| Compound | Symmetry | System | Theory | Remark | Result |
|---|---|---|---|---|---|
| Ca₆SiGeN₂ | No. 225 | - | LDA | - | ΔH_f -0.88 eV atom⁻¹ |
| AgI-IV | - | two-dimensional structure, thickness 1 layer | PBE+D3 | - | E_vac − E_CBM 3.48 eV |
| SrInSn | P63/mmc | - | PBEsol | - | average volume per atom 30.4 Å^3/atom |
| CaFeP₂O₇ | No. 2 | neutral point defect Ca_{Fe}, 44-atom supercell | HSE06 | - | theoretical electronic gap between occupied and empty levels 3.822 eV; M_tot per cell 12 μB; largest local spin magnetic moment μ_spin 3.735 μB |
| ZrTiGeSi₃ | No. 5 | - | PET-MAD-S 1.6 (machine-learned potential) | - | lowest zone-center optical phonon frequency (negative if imaginary) 114.5 cm-1 |
| Sn₃GeO₈ | No. 3 | point defect In_{Sn} (site 1 of 3), substitution level 1/6 | HSE06 | - | theoretical max. energy gap near E_F 2.269 eV; theoretical electronic gap between occupied and empty levels 0.353 eV; M_tot per cell 1 μB; largest local spin magnetic moment μ_spin 0.310 μB |
| Si₄SnGe₃ | No. 221 | - | PET-OMAD-S (machine-learned potential) | - | average volume per atom 18.5 Å^3/atom |
| Pb₃Cd₂Te₅ (100) | No. 12 | 12.8 Å slab | PBEsol | - | valence band maximum below the vacuum level 4.87 eV |
| SnBiSbTe₄ | No. 160 | two-dimensional structure, 2L | rev-vdW-DF2 | doubtful | E_vac − E_CBM 4.61 eV |
| NbW2MoS8 | P3m1 | neutral Mo-on-W antisite (site 1 of 2), 36-atom cell, from the pure elements | PBE+D3(BJ) | - | formation energy E_f -0.18 eV |
| tetragonal WSi2 | I4/mmm | - | LDA | - | density of electronic states g(E) within roughly 0.2 eV on either side of the Fermi level 0.085 states/eV per atom |
| Zr₃N₄ | No. 141 | neutral point defect V_{Zr} (4-fold site), 28-atom supercell | LDA | doubtful: the moment doesn't fit the electron count, so bands are partly filled on this k-mesh | M_tot per cell 2.728 μB; largest local spin magnetic moment μ_spin 0.305 μB |